{"formula": "RbMg₃ZnPAs₂", "sg": "#25", "xc": "DFT (PBEsol)", "remark": "doubtful", "average ε∞": 8.354, "mean long-wavelength refractive index": 2.890}
{"formula": "Zr₂CrFe₃", "sg": "#166", "xc": "PET-OMat-S (machine-learned potential)", "remark": "not the ground state", "elastic modulus C44 [GPa]": 37.89, "Poisson's ratio from the Hill-averaged bulk and shear moduli": 0.319, "polycrystalline longitudinal sound velocity [km s⁻¹]": 4.776, "polycrystalline transverse sound velocity [km s⁻¹]": 2.462, "Debye temperature ΘD from the average sound velocity [K]": 338.9}
{"formula": "Ni₄Ag", "sg": "#71", "xc": "DFT (r2SCAN)", "total magnetic moment per atom [Bohr magnetons per atom]": 0.5}
{"formula": "In2Al3As2Sb3", "sg": "Imm2", "case": "on the lattice of In2Ga3As2Sb3", "xc": "hybrid DFT (HSE06)", "theoretical Eg (direct) [eV]": 1.231}
{"formula": "Ta3Mo2", "sg": "R-3m", "xc": "DFT (PBEsol)", "resistivity ρ at 300 K [μΩ-cm]": 9}
{"formula": "SnGe₂C", "sg": "#160", "xc": "DFT (PBEsol)", "bulk modulus B0 [GPa]": 89}
{"formula": "Ti₃Mo₃RhCu", "sg": "#146", "xc": "DFT (r2SCAN)", "average volume per atom [Å3/atom]": 15}
{"formula": "Li₂AgCu₂", "sg": "#139", "xc": "vdW-DF-cx", "remark": "doubtful: it includes the strain energy of another functional's geometry", "alloy formation enthalpy from the I4/mmm parent compounds Ag₃Cu₂ and Li₃Cu₂ [meV/atom]": -68.76}